crystal  space group  system  theory  remark  result  observed
trigonal Co2GeSi2  P-3m1  in the Co2Ga2Ge lattice  HSE06 hybrid DFT  -  DOS near EF (about ±0.2 eV) 0.263 states/eV per atom  -
K3RbLi2Bi2  Pm  -  DFT (PBEsol)  -  transverse sound velocity vt of the polycrystalline aggregate 1.469 km s⁻¹; Debye characteristic temperature from elastic data 145.5 K  -
monoclinic Al5As2Sb3  Cm  -  HSEsol  -  theoretical Eg^dir 1.950 eV  -
monoclinic Ag2S4SiZn  Pc  +3% biaxial strain parallel to (010)  r2SCAN meta-GGA  -  total (electronic + ionic) dielectric constant 9.6  -
AlB2-type TiB2  P6/mmm  -  PET-OMAD-S (machine-learned potential)  -  bulk elastic modulus 242 GPa  bulk modulus 244 GPa
NbNiSn  F-43m  at 3 GPa  DFT-LDA  -  atomic volume 16.7 Å^3/atom  -
tetragonal Al2IrTa2W3  P4mm  -  vdW-DF-cx  -  DOS near EF (about ±0.2 eV) 0.642 states/eV per atom  -
Y4AlGaSi4  C2/m  -  PET-OMAD-S (machine-learned potential)  -  atomic volume 19.8 Å^3/atom  -
Zn4HgSTe4  R3m  -  r2SCAN meta-GGA  doubtful: the gap is so narrow that the bands may be inverted  directionally averaged hole effective mass (harmonic mean) 0.184 m_e  -
tetragonal Br2Cl4Rb2Ti  I4/mmm  -  HSE06 hybrid DFT  -  theoretical energy gap 3.11 eV  -
Hf2ZrC  C2/m  -  HSE06 hybrid DFT  -  theoretical energy gap 0.00 eV  -
rhombohedral Cd4HgSSe4  R3m  -0.8% biaxial strain parallel to (0001)  HSE06 hybrid DFT  -  theoretical Eg^dir 0.951 eV; strain energy 1.031 meV per atom; average in-plane stress (tensile positive) -0.731 GPa  -
monoclinic Cd8S6SeTe  Pm  in the Hg8S6TeSe lattice  DFT (PBEsol)  without LO-TO splitting  highest optical phonon frequency at Γ 277 1/cm  -
Mg2BeHgS4  R3m  -  r2SCAN meta-GGA  -  me* 0.32 m_e  -
tetragonal AlGaLi2O4  I-4  -  r2SCAN meta-GGA  without LO-TO splitting  highest optical phonon frequency at Γ 736 1/cm  -
monoclinic Br2ClHRb4  P2/m  under uniaxial strain of -3% in the [001] direction, other dimensions fixed  DD-r2SCANH  -  theoretical Eg^dir 6.732 eV  -